Relaxed structures from a DFT study of these cases:
- an O vacancy with added 2 H near the interface of amorphous Hf0.5Zr0.5O2 on amorphous SiO2
- an O vacancy near the interface of amorphous Hf0.5Zr0.5O2 on amorphous SiO2

They can include metastable forms and reference structures, such as a clean host or a free molecule. Learned potentials proposed many of the starting structures, and made any amorphous part.

A periodic cell (H2Hf20O149Si35Zr20, charge +4), relaxed in r2SCAN:
226
Lattice="11 0 0 0 11 0 0 0 24.4819" pbc="T T T"
O 6.973 3.726 0.04
Hf 7.957 7.385 0.023
Si 7.941 2.416 0.11
Zr 3.207 10.781 0.187
O 0.658 8.681 0.405
O 1.118 3.307 0.538
O 6.998 1.296 0.913
Hf 4.262 7.604 0.891
O 9.258 2.844 1.008
Zr 10.583 4.719 1.089
O 6.179 8.025 1.188
Hf 10.735 10.302 1.181
O 1.524 0.273 1.286
O 9 8.762 1.318
O 8.649 5.918 1.418
Zr 7.241 10.112 1.421
O 3.944 0.877 1.831
O 9.064 0.196 1.974
Zr 2.222 2.163 1.997
O 3.255 9.209 1.968
O 0.624 5.971 2.298
O 4.223 3.359 2.437
O 3.42 6.705 2.523
Hf 5.683 1.952 2.593
O 7.365 3.055 2.941
O 0.205 9.143 2.911
O 5.803 10.806 2.898
O 0.238 1.769 2.963
Hf 9.254 1.983 3.011
Hf 7.836 5.037 3.069
O 9.773 4.225 3.176
Hf 1.682 7.728 3.246
Zr 9.343 8.293 3.327
O 7.533 9.161 3.264
O 1.795 3.677 3.436
Zr 3.685 10.491 3.492
Zr 3.887 5.006 3.61
O 5.905 5.5 3.612
O 2.575 1.091 3.903
O 8.179 0.687 4.33
Zr 0.362 5.082 4.314
O 8.298 6.668 4.265
O 10.934 7.19 4.433
O 5.44 1.686 4.595
O 2.679 8.823 4.636
O 2.181 6.041 4.697
Zr 6.694 10.168 4.785
Hf 1.14 2.117 4.896
O 9.995 2.454 5.168
O 4.675 10.224 5.248
O 9.262 9.143 5.277
O 3.959 3.931 5.431
O 0.304 0.286 5.503
O 7.513 4.428 5.456
O 6.164 8.253 5.488
Zr 6.511 6.268 5.59
O 4.443 6.399 5.648
O 1.275 3.897 5.915
Zr 9.255 0.47 6
O 10.149 5.362 5.971
Hf 4.551 2.176 6.244
Zr 9.82 7.391 6.215
Hf 4.175 8.425 6.176
O 2.53 1.604 6.525
Zr 8.992 3.74 6.517
Hf 2.78 5.224 6.602
O 7.344 10.699 6.696
Zr 0.945 10.193 6.995
O 8.048 6.79 7.053
O 0.469 8.185 7.141
O 8.498 1.885 7.229
O 2.795 9.537 7.47
O 4.852 0.621 7.639
O 6.028 2.827 7.654
O 9.967 10.471 7.731
O 3.376 6.908 7.783
O 1.224 5.691 8.006
O 5.138 8.821 7.992
O 3.487 3.778 8.065
Zr 6.88 0.903 8.199
O 5.868 5.779 8.171
Zr 2.031 2.206 8.402
O 9.076 4.449 8.438
O 0.299 3.053 8.498
O 1.157 0.374 8.606
Hf 1.699 7.633 8.735
Hf 7.899 6.119 8.962
Hf 4.064 10.333 9.008
Hf 5.288 4.021 9.12
O 9.85 6.735 9.318
Hf 4.924 7.36 9.345
Zr 10.984 4.8 9.354
O 3.352 1.37 9.739
O 6.089 10.533 9.678
Zr 10.306 10.881 9.71
O 8.35 1.231 9.764
O 6.957 7.697 9.768
O 3.239 8.503 9.801
O 0.457 9.088 9.784
O 7.072 4.593 10.102
O 1.136 6.574 10.441
O 4.232 5.509 10.451
O 5.661 2.556 10.56
Hf 8.037 2.939 10.781
O 9.123 9.445 10.793
O 1.47 4.076 10.887
O 0.062 1.156 10.986
Zr 10.41 7.771 10.971
Zr 7.095 9.387 11.042
O 9.835 3.771 11.065
H 4.67 5.569 11.317
O 5.163 8.263 11.35
O 4.007 10.559 11.397
Hf 4.188 1.527 11.523
O 8.855 6.675 11.768
Hf 0.342 2.769 12.028
Hf 1.902 5.657 12.154
Si 4.211 9.194 12.275
O 7.087 10.964 12.27
O 2.53 2.097 12.498
O 7.836 2.45 12.656
O 0.502 7.064 12.754
O 2.835 8.63 12.92
O 7.213 8.164 13.024
Si 8.32 6.959 13.246
Si 7.058 1.194 13.288
O 5.406 1.631 13.345
O 3.484 5.943 13.294
O 0.895 4.44 13.467
O 5.138 9.607 13.566
O 0.38 1.86 13.818
Si 1.918 1.456 13.935
O 2.169 10.883 13.889
O 7.715 5.703 14.045
O 9.453 7.709 14.142
H 5.071 1.877 14.23
Si 0.025 7.43 14.302
Si 6.195 8.604 14.275
Si 2.255 9.343 14.296
O 5.455 7.229 14.64
Si 4.362 6.018 14.662
O 0.799 8.775 14.674
O 7.499 0.865 14.776
O 9.633 4.166 14.819
O 5.04 4.548 14.804
Si 0.192 4.587 14.98
O 2.825 2.124 15.062
O 0.359 6.188 15.253
O 7.164 9.321 15.338
Si 8.272 4.879 15.352
O 3.239 9.112 15.529
O 7.189 3.826 15.938
Si 7.808 10.735 15.891
O 3.549 6.261 16.044
O 0.803 3.814 16.225
Si 5.584 3.817 16.165
O 5.036 2.28 16.251
O 9.381 10.813 16.256
Si 3.485 1.84 16.522
O 8.643 5.946 16.506
O 3.259 0.318 16.911
O 0.468 1.276 17.005
Si 3.467 9.735 17.008
O 7.054 0.07 17.261
Si 1.052 2.751 17.434
O 4.985 9.539 17.425
Si 10.114 0.527 17.537
O 4.94 4.556 17.453
Si 4.248 6.038 17.511
O 2.664 2.708 17.599
O 5.522 6.994 17.754
O 2.51 8.975 18.038
Si 8.943 5.771 18.095
O 9.248 1.683 18.29
Si 6.222 10.118 18.255
O 9.02 4.209 18.41
O 10.265 6.592 18.501
O 3.149 6.41 18.628
O 10.358 10.407 18.673
O 0.359 3.169 18.827
O 7.05 8.824 18.758
O 7.75 6.314 18.991
Si 6.521 7.311 18.987
Si 9.765 2.986 19.116
Si 2.621 7.853 19.206
O 5.835 0.029 19.521
O 1.185 7.676 19.836
Si 10.658 7.232 19.935
Si 9.802 10.141 20.178
O 5.837 7.057 20.419
O 3.627 8.416 20.358
O 9.796 8.54 20.361
O 8.316 10.717 20.456
Si 6.878 0.412 20.695
O 9.484 2.892 20.708
O 7.041 2.007 20.795
O 10.455 6.127 21.116
O 10.805 10.908 21.206
Si 4.609 7.558 21.322
Si 8.159 2.816 21.635
O 3.748 6.322 21.893
O 7.603 4.282 22.009
O 6.2 10.919 22.074
O 5.265 8.468 22.51
Si 0.339 0.351 22.647
O 0.988 7.519 22.606
O 0.905 1.886 22.654
Si 10.618 6.592 22.661
O 5.058 4.235 22.808
O 2.461 4.144 22.879
Si 3.741 5.156 23.021
O 1.643 10.3 22.996
O 8.398 2.048 23.073
Si 6.027 9.748 23.13
Si 6.567 4.631 23.208
O 9.359 7.439 23.166
Si 1.52 8.684 23.549
Si 1.851 2.828 23.582
O 6.695 6.168 23.615
O 10.753 5.383 23.751
O 10.343 0.064 23.862
O 7.436 9.377 23.858
O 3.09 8.645 23.983
O 2.979 1.836 24.229
O 5.197 10.301 24.438
O 3.82 5.912 24.452

A periodic cell (H2Hf20O149Si35Zr20, charge +4), relaxed in r2SCAN:
226
Lattice="11 0 0 0 11 0 0 0 24.4819" pbc="T T T"
Si 7.94 2.302 0.238
O 7.058 3.713 0.286
Zr 3.221 10.696 0.273
O 0.625 8.6 0.417
O 1.144 3.249 0.544
Hf 4.267 7.533 0.909
O 6.972 1.207 1.012
O 9.275 2.719 1.089
Zr 10.627 4.666 1.073
O 8.752 5.78 1.146
O 6.186 8.009 1.22
Hf 10.722 10.201 1.261
O 1.505 0.17 1.371
O 8.957 8.633 1.41
Zr 7.203 10.011 1.523
O 3.929 0.781 1.92
O 3.332 9.161 1.989
O 9.04 0.075 2.07
Zr 2.195 2.078 2.052
O 0.512 5.96 2.356
O 4.145 3.228 2.473
O 3.339 6.612 2.493
Hf 7.734 4.876 2.632
Hf 5.62 1.847 2.734
O 0.193 1.685 3.021
O 7.338 2.915 3.034
O 0.162 9.01 2.979
O 5.786 10.72 3.022
Hf 9.215 1.866 3.097
O 9.662 4.169 3.138
Hf 1.645 7.603 3.308
O 1.711 3.642 3.395
O 5.83 5.327 3.379
O 7.51 9.087 3.373
Zr 9.303 8.191 3.469
Zr 3.761 4.9 3.601
Zr 3.668 10.401 3.588
O 8.154 6.431 3.906
O 2.54 1.028 3.99
Zr 0.192 5.018 4.342
O 8.162 0.553 4.469
O 10.841 7.11 4.619
O 2.739 8.687 4.62
O 5.317 1.605 4.714
O 2.077 5.965 4.667
Hf 1.047 2.049 4.936
Zr 6.673 10.053 4.936
O 9.85 2.38 5.206
Zr 6.503 6.161 5.256
O 3.732 3.783 5.404
O 4.64 10.125 5.37
O 0.19 0.191 5.501
O 4.422 6.222 5.54
O 6.113 8.145 5.537
O 9.09 8.93 5.459
O 7.105 4.276 5.633
O 1.101 3.873 5.851
O 9.895 5.242 5.981
Zr 9.201 0.397 6.156
Hf 4.164 8.233 6.201
Hf 4.285 2.072 6.314
Zr 8.72 3.666 6.426
Zr 9.862 7.315 6.474
O 2.279 1.434 6.607
Hf 2.643 5.11 6.582
O 7.347 10.578 6.876
O 7.893 6.623 6.977
Zr 1.216 10.629 7.116
O 0.3 8.586 7.189
O 8.28 1.863 7.269
O 2.716 9.326 7.418
O 0.875 5.947 7.621
O 5.732 2.792 7.663
O 3.236 6.793 7.728
O 4.689 0.545 7.752
O 10.388 0.025 7.971
O 3.213 3.731 8.084
O 4.994 8.65 8.098
Zr 6.695 0.914 8.284
O 0.376 3.101 8.354
O 5.604 5.679 8.395
O 8.83 4.233 8.496
Hf 1.568 7.728 8.521
Hf 7.626 6.07 8.892
O 2.095 0.294 8.986
Hf 3.918 10.153 9.018
Zr 10.852 4.825 9.074
O 9.648 6.769 9.06
Zr 1.98 2.313 9.211
Hf 5.072 3.838 9.263
Hf 4.675 7.171 9.501
O 8.505 1.046 9.682
O 5.978 10.501 9.741
O 6.819 7.656 9.798
O 3.027 8.384 9.843
O 0.343 9.082 9.845
Zr 10.226 10.921 9.922
O 6.265 2.234 10.15
O 3.82 2.394 10.208
Hf 8.242 3.05 10.235
O 6.914 4.573 10.198
O 0.973 6.377 10.169
O 3.751 5.531 10.558
O 0.277 1.459 10.668
O 1.41 3.822 10.785
O 9.836 4.15 10.845
Zr 10.314 7.656 10.828
O 9.026 9.415 10.882
Zr 7.006 9.305 10.978
O 3.9 10.63 11.324
O 5.049 8.309 11.381
Hf 4.929 1.4 11.573
Hf 2.063 5.503 11.677
O 8.714 6.667 11.662
O 6.885 0.25 12.1
Hf 10.929 2.871 12.092
O 8.819 2.185 12.227
Si 4.17 9.331 12.271
O 0.609 7.07 12.491
O 3.523 1.999 12.8
Si 7.62 1.377 13.006
O 6.294 2.427 12.993
O 7.171 8.222 12.995
O 2.912 8.635 13.04
Si 8.283 6.999 13.157
O 0.896 4.401 13.293
H 3.171 7.184 13.282
O 0.835 1.77 13.409
O 3.34 6.198 13.45
O 5.163 9.764 13.521
H 6.095 3.159 13.597
Si 2.363 1.52 13.822
O 9.518 7.732 13.908
O 2.453 10.919 13.937
Si 0.103 7.453 14.017
O 7.69 5.797 14.05
Si 6.199 8.739 14.252
Si 2.256 9.421 14.376
O 7.986 0.904 14.479
O 0.768 8.841 14.479
O 9.644 4.202 14.585
O 5.404 7.397 14.673
Si 0.228 4.644 14.808
O 5.006 4.658 14.816
Si 4.359 6.146 14.779
O 0.408 6.243 15.027
O 2.695 2.232 15.208
O 7.25 9.467 15.224
Si 8.307 4.878 15.263
O 3.067 9.138 15.71
Si 7.967 10.864 15.738
O 7.176 3.817 15.773
O 0.695 3.911 16.145
Si 5.589 3.898 16.185
O 3.556 6.34 16.157
O 9.473 10.819 16.309
O 4.965 2.425 16.404
O 8.749 5.809 16.488
Si 3.411 1.972 16.626
O 7.087 0.351 16.988
O 0.432 1.403 17.044
O 3.187 0.447 17.061
Si 3.5 9.874 17.096
O 5.089 9.799 17.171
Si 0.963 2.91 17.415
O 5.136 4.763 17.475
Si 10.139 0.585 17.601
Si 4.312 6.173 17.602
O 2.571 2.895 17.657
O 5.47 7.274 17.76
Si 6.321 10.368 18.02
Si 8.901 5.751 18.11
O 9.205 1.707 18.332
O 2.795 9.09 18.288
O 10.27 6.484 18.513
O 7.169 9.062 18.488
O 8.762 4.231 18.602
O 10.43 10.48 18.736
O 0.204 3.357 18.77
O 3.244 6.456 18.768
O 7.722 6.52 18.839
Si 6.577 7.606 18.892
Si 9.657 3.027 19.175
O 5.942 0.186 19.35
Si 2.685 7.888 19.365
O 1.163 7.726 19.742
Si 10.668 7.205 19.908
Si 9.821 10.12 20.205
O 9.771 8.506 20.292
O 5.954 7.479 20.37
O 8.338 10.715 20.458
Si 6.879 0.373 20.661
O 3.53 8.332 20.677
O 9.445 2.842 20.778
O 7.004 1.955 20.93
O 10.52 6.103 21.098
O 10.796 10.812 21.301
Si 4.721 7.517 21.412
Si 8.143 2.75 21.747
O 4.095 6.085 21.826
O 6.127 10.686 21.914
O 7.633 4.218 22.187
O 1.038 7.495 22.589
Si 0.345 0.29 22.728
O 0.919 1.822 22.689
Si 10.688 6.54 22.651
O 5.313 8.309 22.714
O 2.545 4.032 22.866
Si 3.838 5.026 23.042
O 5.127 4.039 23.054
O 9.402 7.377 23.124
O 1.652 10.253 23.064
O 8.339 1.965 23.182
Si 6.045 9.694 23.156
Si 6.61 4.556 23.401
Si 1.892 2.749 23.608
Si 1.526 8.637 23.585
O 10.873 5.337 23.729
O 6.678 6.103 23.752
O 7.471 9.393 23.887
O 10.354 0.021 23.952
O 3.088 8.589 24.039
O 2.979 1.742 24.296
O 3.791 5.878 24.413
O 5.21 10.317 24.417
Hf 8.012 7.394 24.462

A periodic cell (H2Hf20O149Si35Zr20, charge +4), relaxed in r2SCAN:
226
Lattice="11 0 0 0 11 0 0 0 24.4819" pbc="T T T"
Si 7.948 2.328 0.22
O 7.071 3.745 0.262
Zr 3.227 10.698 0.28
O 0.65 8.608 0.405
O 1.165 3.245 0.538
Hf 4.299 7.55 0.895
O 6.977 1.237 0.999
Zr 10.656 4.681 1.046
O 9.283 2.747 1.076
O 8.786 5.803 1.119
O 6.218 8.007 1.217
Hf 10.728 10.21 1.228
O 1.513 0.186 1.369
O 8.988 8.661 1.384
Zr 7.222 10.028 1.505
O 3.942 0.783 1.932
O 9.06 0.11 2.038
Zr 2.217 2.088 2.05
O 3.323 9.166 1.998
O 0.534 5.988 2.328
O 4.176 3.233 2.446
O 3.378 6.631 2.477
Hf 7.765 4.884 2.592
Hf 5.651 1.86 2.739
O 0.23 1.712 3.034
O 7.368 2.931 3.038
O 0.18 9.036 2.958
O 5.819 10.744 3.024
Hf 9.246 1.889 3.088
O 9.692 4.183 3.109
Hf 1.684 7.643 3.269
O 7.545 9.095 3.345
O 1.748 3.666 3.375
O 5.873 5.305 3.386
Zr 9.336 8.195 3.442
Zr 3.792 4.908 3.561
Zr 3.692 10.415 3.597
O 8.18 6.425 3.888
O 2.587 1.054 4.035
Zr 0.203 5.051 4.306
O 8.214 0.56 4.449
O 2.098 5.997 4.625
O 10.873 7.136 4.596
O 2.759 8.708 4.613
O 5.365 1.655 4.736
Hf 1.083 2.092 4.938
Zr 6.725 10.046 4.92
O 9.894 2.396 5.211
Zr 6.543 6.151 5.25
O 4.696 10.126 5.349
O 3.757 3.816 5.359
O 9.129 8.946 5.431
O 0.274 0.221 5.519
O 4.451 6.24 5.501
O 6.162 8.137 5.514
O 1.119 3.921 5.826
O 7.138 4.3 5.772
O 9.911 5.275 5.938
Zr 9.261 0.411 6.128
Hf 4.206 8.243 6.181
Hf 4.36 2.159 6.335
Zr 8.792 3.683 6.502
Hf 2.655 5.188 6.505
Zr 9.899 7.333 6.459
O 2.311 1.548 6.708
O 7.401 10.576 6.849
O 7.947 6.679 7.001
Zr 1.258 10.635 7.143
O 0.354 8.597 7.176
O 8.335 1.847 7.252
O 2.78 9.368 7.401
O 4.743 0.573 7.722
O 0.899 5.931 7.654
O 3.25 6.835 7.667
O 5.792 2.793 7.782
O 10.425 0.04 7.975
O 3.291 3.784 7.957
O 5.049 8.652 8.055
Zr 6.766 0.884 8.259
O 0.355 3.094 8.328
O 5.623 5.732 8.346
O 8.893 4.287 8.538
Hf 1.611 7.744 8.523
Zr 2.058 2.364 8.94
Hf 7.67 6.041 8.876
O 2.198 0.336 8.978
Hf 4.01 10.175 8.99
Zr 10.882 4.825 9.138
O 9.683 6.757 9.111
Hf 5.039 3.985 9.231
Hf 4.753 7.234 9.512
O 6.112 10.395 9.624
O 8.525 1.11 9.721
O 3.091 8.433 9.814
O 0.41 9.113 9.825
O 6.831 7.55 9.869
Zr 10.262 10.91 9.93
O 6.844 4.433 10.142
O 3.745 2.671 10.215
O 1.018 6.457 10.173
O 6.164 1.911 10.428
Hf 8.198 2.979 10.504
O 3.816 5.595 10.516
O 1.454 3.966 10.625
O 0.345 1.355 10.742
H 6.538 1.077 10.809
Zr 10.354 7.686 10.845
O 9.099 9.381 10.824
O 9.908 3.955 10.943
Zr 7.075 9.315 11.011
O 5.069 8.419 11.373
O 3.952 10.762 11.397
Hf 2.109 5.597 11.664
O 8.781 6.633 11.671
Hf 4.301 1.687 11.839
Hf 0.263 2.885 12.019
O 7.134 0.007 12.125
Si 4.243 9.429 12.312
O 8.239 2.369 12.381
O 0.662 7.096 12.509
O 2.512 2.17 12.612
O 7.201 8.206 12.999
O 2.937 8.765 13.032
Si 7.225 1.312 13.112
O 5.711 1.943 13.156
Si 8.312 6.986 13.156
O 1.01 4.461 13.251
H 3.187 7.3 13.261
O 3.355 6.311 13.401
O 5.215 9.803 13.574
O 1.866 10.917 13.706
O 0.27 1.963 13.792
O 9.555 7.718 13.898
Si 1.797 1.497 13.957
O 7.678 5.815 14.044
Si 0.126 7.391 14.051
Si 6.249 8.746 14.267
Si 2.172 9.494 14.334
O 9.638 4.222 14.517
O 7.753 0.918 14.569
O 0.832 8.697 14.631
Si 0.22 4.583 14.748
O 4.934 4.701 14.749
O 5.421 7.425 14.673
Si 4.354 6.202 14.751
O 0.406 6.166 15.032
O 2.697 1.909 15.188
Si 8.303 4.86 15.22
O 7.285 9.426 15.28
O 3.12 9.525 15.595
O 7.153 3.837 15.734
Si 7.926 10.871 15.778
O 0.701 3.822 16.064
Si 5.559 3.9 16.062
O 3.541 6.439 16.119
O 4.946 2.424 16.296
O 9.467 10.874 16.268
O 8.777 5.773 16.457
Si 3.439 1.937 16.633
O 7.107 0.29 17.094
O 0.479 1.363 17.061
Si 3.516 9.932 17.116
O 5.091 9.738 17.227
O 3.29 0.506 17.332
Si 0.979 2.895 17.379
O 5.083 4.745 17.37
Si 10.144 0.578 17.581
O 2.59 2.954 17.557
Si 4.285 6.154 17.558
O 5.45 7.23 17.807
Si 8.926 5.735 18.073
O 2.726 8.999 18.137
Si 6.314 10.31 18.092
O 9.244 1.708 18.335
O 10.283 6.495 18.488
O 8.806 4.224 18.594
O 7.153 9.008 18.573
O 0.244 3.361 18.739
O 3.193 6.399 18.716
O 10.399 10.45 18.706
O 7.737 6.477 18.81
Si 6.577 7.535 18.92
Si 9.701 3.029 19.166
Si 2.679 7.855 19.285
O 5.923 0.142 19.412
O 1.177 7.731 19.752
Si 10.678 7.207 19.886
Si 9.822 10.114 20.191
O 9.78 8.501 20.295
O 5.994 7.356 20.412
O 3.596 8.341 20.537
O 8.347 10.712 20.486
Si 6.894 0.391 20.683
O 9.496 2.85 20.774
O 7.045 1.98 20.898
O 10.539 6.102 21.077
O 10.825 10.815 21.266
Si 4.717 7.524 21.377
Si 8.182 2.768 21.726
O 4.024 6.139 21.843
O 6.149 10.777 21.98
O 7.677 4.239 22.168
Si 10.717 6.543 22.625
O 1.071 7.494 22.576
Si 0.371 0.291 22.694
O 0.953 1.821 22.674
O 5.295 8.363 22.661
O 2.569 4.037 22.878
O 5.157 4.083 22.996
Si 3.85 5.048 23.038
O 1.676 10.254 23.047
O 9.441 7.389 23.11
O 8.355 1.986 23.169
Si 6.046 9.714 23.157
Si 6.639 4.587 23.364
Si 1.917 2.747 23.603
Si 1.548 8.64 23.57
O 10.902 5.338 23.703
O 6.705 6.136 23.712
O 10.376 0.024 23.917
O 7.477 9.397 23.873
O 3.106 8.595 24.036
O 3.004 1.741 24.296
O 3.839 5.875 24.428
Hf 8.043 7.412 24.435
O 5.224 10.293 24.453

A periodic cell (H2Hf20O149Si35Zr20, charge +4), relaxed in r2SCAN:
226
Lattice="11 0 0 0 11 0 0 0 24.4819" pbc="T T T"
Si 7.914 2.311 0.232
Zr 3.23 10.705 0.239
O 7.04 3.733 0.294
O 0.605 8.612 0.379
O 1.144 3.243 0.517
Hf 4.263 7.535 0.889
O 6.952 1.22 1.014
Zr 10.64 4.669 1.042
O 9.255 2.732 1.071
O 8.773 5.787 1.105
O 6.181 8.014 1.201
Hf 10.726 10.217 1.236
O 1.518 0.17 1.324
O 8.954 8.64 1.375
Zr 7.192 10.009 1.49
O 3.955 0.777 1.884
O 9.029 0.076 2.038
Zr 2.213 2.071 2.016
O 3.319 9.148 1.981
O 0.528 5.955 2.332
O 4.151 3.227 2.475
O 3.354 6.602 2.483
Hf 7.743 4.864 2.571
Hf 5.624 1.851 2.75
O 0.166 9.008 2.944
O 0.193 1.675 2.977
O 7.345 2.917 3.05
O 5.802 10.732 3.022
Hf 9.221 1.862 3.072
O 9.668 4.17 3.102
Hf 1.657 7.613 3.289
O 7.513 9.071 3.338
O 1.717 3.626 3.39
O 5.853 5.295 3.377
Zr 9.31 8.179 3.426
Zr 3.779 4.907 3.603
Zr 3.677 10.394 3.565
O 2.52 1 3.896
O 8.159 6.411 3.863
Zr 0.191 5.012 4.305
O 8.188 0.54 4.453
O 10.861 7.113 4.583
O 2.74 8.685 4.611
O 5.307 1.633 4.742
O 2.078 5.959 4.659
Hf 1.072 2.046 4.889
Zr 6.699 10.025 4.91
O 9.875 2.371 5.171
Zr 6.525 6.153 5.231
O 4.671 10.101 5.331
O 3.736 3.81 5.428
O 9.124 8.938 5.411
O 0.235 0.188 5.497
O 4.438 6.233 5.487
O 6.142 8.127 5.532
O 1.087 3.866 5.846
O 7.091 4.293 5.768
O 9.887 5.253 5.92
Zr 9.252 0.366 6.117
Hf 4.179 8.232 6.18
Hf 4.322 2.124 6.363
Zr 8.764 3.659 6.421
Zr 9.915 7.332 6.445
O 2.365 1.408 6.479
Hf 2.6 5.126 6.554
O 7.403 10.534 6.846
O 7.945 6.672 6.965
Zr 1.287 10.721 7.134
O 8.295 1.839 7.213
O 0.318 8.626 7.18
O 2.748 9.389 7.429
O 0.834 5.979 7.61
O 4.756 0.523 7.71
O 3.209 6.827 7.662
O 5.732 2.779 7.829
O 10.463 0.11 7.988
O 3.183 3.735 8.109
O 5.013 8.654 8.062
Zr 6.749 0.861 8.215
O 5.602 5.748 8.324
O 0.459 3.133 8.453
O 8.894 4.244 8.488
Hf 1.59 7.779 8.51
Hf 7.641 6.046 8.823
O 2.2 0.431 9.016
Hf 3.991 10.181 9.012
Zr 10.911 4.889 9.138
O 9.643 6.765 9.102
Hf 4.942 4.038 9.242
Zr 1.982 2.411 9.448
Hf 4.712 7.231 9.511
O 8.609 1.116 9.649
O 6.12 10.393 9.636
O 6.843 7.572 9.819
O 3.07 8.447 9.825
O 0.407 9.154 9.832
Zr 10.315 10.973 9.943
O 6.841 4.437 10.101
Hf 8.283 3.07 10.234
O 1.006 6.477 10.16
O 6.39 1.895 10.359
O 3.914 2.615 10.434
O 3.78 5.578 10.438
H 6.876 1.096 10.732
O 0.338 1.519 10.828
Zr 10.343 7.707 10.818
O 9.094 9.459 10.823
O 1.382 3.932 10.873
O 9.805 4.2 10.877
Zr 7.077 9.262 10.979
O 5.081 8.377 11.348
O 3.997 10.729 11.364
O 8.76 6.745 11.695
Hf 4.866 1.519 11.799
Hf 2.108 5.661 11.805
O 7.04 0.151 12.046
O 8.723 2.262 12.238
Hf 10.849 2.987 12.188
Si 4.203 9.362 12.279
O 0.581 7.104 12.513
Si 7.544 1.381 13.034
O 7.18 8.248 13.003
O 2.925 8.71 12.998
O 6.159 2.249 13.102
O 3.247 2.271 13.061
Si 8.303 7.045 13.191
O 0.902 4.454 13.318
O 3.32 6.035 13.322
O 5.189 9.815 13.527
H 3.621 2.998 13.599
O 2.153 10.967 13.592
O 0.534 1.917 13.703
Si 2.024 1.492 14.02
O 7.696 5.826 14.044
O 9.518 7.778 13.968
Si 0.1 7.474 14.056
Si 6.18 8.737 14.257
Si 2.227 9.502 14.258
O 8.027 0.843 14.455
O 9.637 4.188 14.505
O 0.8 8.834 14.522
Si 4.26 6.15 14.629
O 5.354 7.392 14.584
O 4.908 4.647 14.762
Si 0.199 4.664 14.823
O 0.375 6.254 15.059
Si 8.286 4.845 15.214
O 7.239 9.432 15.253
O 2.598 1.882 15.422
O 3.04 9.598 15.613
O 7.139 3.829 15.745
Si 7.975 10.839 15.731
O 3.493 6.415 16.037
O 0.678 3.893 16.132
Si 5.542 3.918 16.095
O 9.479 10.813 16.321
O 4.904 2.454 16.396
O 8.829 5.71 16.448
Si 3.416 1.96 16.821
O 7.092 0.35 16.973
O 0.431 1.412 17.099
O 5.073 9.817 17.129
Si 3.486 9.965 17.128
Si 0.935 2.937 17.439
O 5.09 4.812 17.372
O 3.273 0.52 17.499
Si 4.235 6.199 17.483
Si 10.125 0.584 17.617
O 2.54 2.993 17.698
O 5.355 7.325 17.74
Si 6.304 10.374 17.993
Si 8.871 5.72 18.073
O 2.738 8.997 18.141
O 9.189 1.705 18.347
O 10.218 6.478 18.508
O 7.126 9.057 18.472
O 8.706 4.229 18.645
O 3.148 6.399 18.659
O 7.641 6.505 18.673
O 10.412 10.469 18.742
O 0.157 3.399 18.775
Si 6.515 7.596 18.828
Si 9.621 3.031 19.189
O 5.931 0.196 19.324
Si 2.646 7.839 19.268
O 1.134 7.731 19.71
Si 10.643 7.2 19.887
Si 9.796 10.108 20.203
O 5.968 7.423 20.337
O 9.743 8.495 20.293
O 3.541 8.299 20.545
O 8.317 10.71 20.455
Si 6.86 0.382 20.638
O 9.434 2.833 20.795
O 6.987 1.964 20.91
O 10.525 6.094 21.078
Si 4.708 7.506 21.341
O 10.776 10.802 21.294
Si 8.12 2.751 21.744
O 4.068 6.09 21.793
O 6.103 10.709 21.897
O 7.624 4.222 22.192
Si 10.705 6.539 22.624
O 1.052 7.498 22.562
O 5.279 8.323 22.642
Si 0.342 0.295 22.706
O 0.923 1.824 22.657
O 2.536 4.037 22.838
O 5.116 4.054 23.042
Si 3.823 5.039 23.013
O 1.652 10.259 23.035
O 9.415 7.372 23.098
Si 6.031 9.685 23.114
O 8.296 1.962 23.179
Si 6.596 4.57 23.396
Si 1.892 2.752 23.578
Si 1.523 8.646 23.559
O 10.897 5.34 23.704
O 6.664 6.118 23.744
O 7.46 9.379 23.841
O 10.355 0.044 23.936
O 3.081 8.6 24.026
O 2.988 1.75 24.264
O 3.773 5.89 24.386
Hf 8.023 7.401 24.425
O 5.218 10.297 24.399
